Calculated properties

According to r2SCAN meta-GGA, orthorhombic KVO3 (potassium metavanadate) (Pma2) has an electronic permittivity of 3.05, a lowest optical vibration at Γ of -26 cm⁻¹ and a highest vibration at Γ, with the longitudinal shift of 1030 cm⁻¹.
At the HSE06, on the structure from r²SCAN+U level, CaCoTi2O6 (R3) shows an electronic permittivity of 4.96.
At the HSEsol level, triclinic Cd2ZnAlSi2As5Se (P1) shows an electronic permittivity of 9.09, a lowest optical vibration at Γ of 50 cm⁻¹ and a highest vibration at Γ, with the longitudinal shift of 435 cm⁻¹.
At the r²SCANh level, LiMgNbO4 (Imma) shows an electronic permittivity of 3.56, a lowest optical vibration at Γ of -99 cm⁻¹ and a highest vibration at Γ, with the longitudinal shift of 815 cm⁻¹.
According to HSEsol, orthorhombic CsHgScSeS2 (Cmcm) has an electronic permittivity of 5.48, a lowest optical vibration at Γ of 27 cm⁻¹ and a highest vibration at Γ, with the longitudinal shift of 339 cm⁻¹.
According to r2SCAN meta-GGA, InRhO3 (R-3) has an electronic permittivity of 7.00, a lowest optical vibration at Γ of 137 cm⁻¹, a highest vibration at Γ, with the longitudinal shift of 639 cm⁻¹ and a mean frequency of the polar vibrations of 279 cm⁻¹.
According to r²SCAN+U, tetragonal ZrWO5 (P4/n) has an electronic permittivity of 4.56, a lowest optical vibration at Γ of 69 cm⁻¹, a highest vibration at Γ, with the longitudinal shift of 975 cm⁻¹, a lowest polar vibration of 163 cm⁻¹ and a static birefringence of 1.79.
At the r2SCAN meta-GGA level, rhombohedral BaC6Te (R3c) shows an electronic permittivity of 4.64, a lowest optical vibration at Γ of 71 cm⁻¹, a highest vibration at Γ, with the longitudinal shift of 1991 cm⁻¹ and a mean frequency of the polar vibrations of 124 cm⁻¹.
Measurements on SiO2 (amorphous) find an electronic permittivity of 2.15 (high-frequency dielectric constant). At the r2SCAN meta-GGA level, tetragonal SiO2 (silicon dioxide) (I-42d) shows an electronic permittivity of 2.21, a lowest optical vibration at Γ of -51 cm⁻¹ and a highest vibration at Γ, with the longitudinal shift of 1273 cm⁻¹.
According to HSE06 hybrid DFT, BaAgTiTaO6 (F-43m) has an electronic permittivity of 5.36, a lowest optical vibration at Γ of -138 cm⁻¹ and a highest vibration at Γ, with the longitudinal shift of 872 cm⁻¹.
According to HSE06+D3, orthorhombic YIrSeS2 (Pnma) has an electronic permittivity of 10.74, a lowest optical vibration at Γ of 64 cm⁻¹ and a highest vibration at Γ, with the longitudinal shift of 403 cm⁻¹.
At the r2SCAN meta-GGA level, triclinic Mg4Al11Ge4BN20 (P1) shows an electronic permittivity of 4.44, a lowest optical vibration at Γ of 117 cm⁻¹ and a highest vibration at Γ, with the longitudinal shift of 921 cm⁻¹.